Simulation summary

compound  system  theory  remark  initial-state Ga 1s binding-energy shift (relative to its element's mean in the defect-free film) [eV]  initial-state Ga 1s binding-energy shift (relative to the same atom without the defect) [eV]
amorphous mixed oxide of indium, gallium and zinc in the atomic proportions 2:3:1  Ga atom (bonded to 4 O; 3.35 Å from the defect) at interstitial H (charge -1; as H on metal; nearest metals Ga at 1.6 Å, In at 1.9 Å, Ga at 2.9 Å, In at 3.3 Å and Ga at 3.4 Å)  DFT-r2SCAN  not checked against measurements; a learned potential made the glass; usually not the lowest form at this charge; includes a lasting rearrangement of the glass; without the cell's charged background, about 0.2 eV higher per unit of positive charge; with the core hole its sign may differ  -0.23  0.09
gallium zinc oxide (amorphous, 5 Ga per 1 Zn)  Ga atom (bonded to 4 O; 2.14 Å from the defect) at an O vacancy with one H 2.1 Å away (charge -1; as H on metal; the missing O was bonded to 3 Ga; the metals nearest to the vacant site are Ga at 1.5 Å, Ga at 1.6 Å, Ga at 2.1 Å, Ga at 3.2 Å and Zn at 3.3 Å)  DFT-r2SCAN  not checked against measurements; a learned potential made the glass; metals trap two of the electrons; without the cell's charged background, about 0.2 eV higher per unit of positive charge; with the core hole its sign may differ  -0.37  -0.19
amorphous In-Ga oxide (In:Ga = 1:5)  Ga atom (bonded to 5 O; 2.81 Å from the defect) at interstitial H (charge +1; as a hydroxyl; nearest metals Ga at 2.4 Å, Ga at 2.5 Å, Ga at 2.6 Å, In at 2.8 Å and Ga at 2.8 Å)  DFT-r2SCAN  not checked against measurements; a learned potential made the glass; without the cell's charged background, about 0.2 eV higher per unit of positive charge; with the core hole its sign may differ  0.33  0.52
amorphous In-Ga-Zn oxide (In:Ga:Zn = 4:1:1)  Ga atom (bonded to 4 O; 3.86 Å from the defect) at an O vacancy holding one H (charge +1; as H on metal; the missing O was bonded to 3 In; nearest metals In at 2.1 Å, In at 2.2 Å, In at 2.9 Å, In at 3.7 Å and In at 3.7 Å)  DFT-r2SCAN  not checked against measurements; a learned potential made the glass; without the cell's charged background, about 0.2 eV higher per unit of positive charge; with the core hole its sign may differ  0.23  0.11